DFT results

Task: estimate the DFT (PBEsol) result for Mg diffusion along the coincidence interface of Cu(111) with bcc Ta(110) (matched at 14:10 surface cells, rotated by 10.2°, Ta strained by 3.1% and -2.7%) (remark: the same calculation in r2SCAN missed its lab check; an idealized interface).
Answer: E$_{m}$ of the substitutional Mg–Cu vacancy pair along [$\bar{1}$01] 1.31 eV and E$_{m}$ of the substitutional Mg–Cu vacancy pair along [1$\bar{2}$1] 1.31 eV